Computed values

Compound  Symmetry  System  Functional  DOS within ~0.4 eV of EF [states/eV per atom]
Sc2Se  P-3m1  -  HSE06  0.860
Zr3CAs  Cmcm, orthorhombic  -  r2SCAN+SOC  0.399
Zr8Ni3Au  C222  Pt substituting for Ni (site 1 of 3), 1 in 9  HSE03  0.937
PtNi3GeSi3  R3, rhombohedral  point defect V_Ge (q = 0), 32-atom host supercell  vdW-DF-cx  0.364
W3Mo3Al2  R32, rhombohedral  point defect V_Mo (q = 0), 32-atom host supercell  HSE06  0.374
LaIrSb  P31m, trigonal  point defect V_Ir (q = 0) (next to 6 La and 3 Sb), 27-atom host supercell  HSE06  0.359
TiVW4N6  Pm, monoclinic  point defect Va_N (q = 0) (site 1 of 6), 24-atom host supercell  GGA-PBEsol  0.347
Ba2PdAu3Zn4  P-4m2, tetragonal  -  HSE06  0.392
Pt2CuIn4  R-3m, rhombohedral  point defect Ag_Pt, 1 of 8 replaced  r2SCAN+SOC  0.416
Rh3Zn  I4/mmm  Hg substituting for Zn, 1 in 8  r2SCAN+SOC  0.851
In2Al2NAs3  Amm2, orthorhombic  point defect V_Al (q = 0), 32-atom host supercell  r2SCAN-L  0.312
SrCaNi4Sn2  P-6m2, hexagonal  point defect Zn_Sn, x_Zn = 12.5%  TM  0.672